DFT results

At the r2SCAN+rVV10 level, one H2 molecule in densified vitreous SiO2 (at the TS, bottleneck of one cell, ring = 6 Si + 6 O, d(bottleneck center–nearest atom) = 1.85 Å in the unperturbed host, guest–host d_min = 2.06 Å for H···O) (remark: the glass is a bond-switching model) shows a rigid-host harmonic ω_max of the guest of 4520 cm⁻¹, a 2nd highest harmonic eigenfrequency of the guest with the glass immobilised of 930 cm⁻¹, a 3rd highest harmonic frequency of the guest (host atoms fixed) of 820 cm⁻¹, an ω_harm of the guest (4th highest mode, fixed host) of 720 cm⁻¹ and an ω_harm of the guest (5th highest mode, fixed host) of 370 cm⁻¹.

At the r2SCAN+rVV10 level, one NH3 molecule in glassy phosphosilicate network of composition Si32P4O74 with 0.125 P atoms per Si (at one cell's bottleneck, in a ring of 8 Si, 1 P and 9 O atoms, centred 1.62 Å from the nearest atom of the undisturbed glass, closest contact N to Si 1.88 Å, at the transition state) (remark: the glass is a bond-switching model; a lower path may be missing) shows an ω_harm of the guest (7th highest mode, fixed host) of 900 cm⁻¹, an ω_harm of the guest (8th highest mode, fixed host) of 770 cm⁻¹, an ω_harm of the guest (9th highest mode, fixed host) of 570 cm⁻¹, an ω_harm of the guest (10th highest mode, fixed host) of 400 cm⁻¹ and an ω_harm of the guest (11th highest mode, fixed host) of 200 cm⁻¹.

According to r2SCAN+rVV10, one N2 molecule in porous organosilicate glass (SiCOH) with two methyl groups to three Si (modelled as Si27C18O45H54) (at one cell's bottleneck, centred 2.7 Å from the nearest atom of the undisturbed glass, closest contact N to H 2.87 Å, at the transition state) (remark: the glass is a bond-switching model; the top is approximate, as no saddle converged) has a rigid-host harmonic ω_max of the guest of 2500 cm⁻¹, a 2nd highest harmonic eigenfrequency of the guest with the glass immobilised of 90 cm⁻¹, a 3rd highest harmonic frequency of the guest (host atoms fixed) of 70 cm⁻¹, an ω_harm of the guest (4th highest mode, fixed host) of 60 cm⁻¹ and an ω_harm of the guest (5th highest mode, fixed host) of 60 cm⁻¹.

At the r2SCAN+rVV10 level, one CO molecule in OSG network (SiCOH) of composition Si32C16O48H32 whose bridging units are 25% CH2 (static structure, most stable location in one simulation box, center-to-nearest-atom distance in undisturbed glass: 2.76 Å, shortest contact: O···H 2.49 Å) (remark: the glass is a bond-switching model) shows a rigid-host harmonic ω_max of the guest of 2170 cm⁻¹, a 2nd highest harmonic eigenfrequency of the guest with the glass immobilised of 130 cm⁻¹, a 3rd highest harmonic frequency of the guest (host atoms fixed) of 90 cm⁻¹, an ω_harm of the guest (4th highest mode, fixed host) of 80 cm⁻¹, an ω_harm of the guest (5th highest mode, fixed host) of 60 cm⁻¹ and an ω_harm of the guest (6th highest mode, fixed host) of 50 cm⁻¹.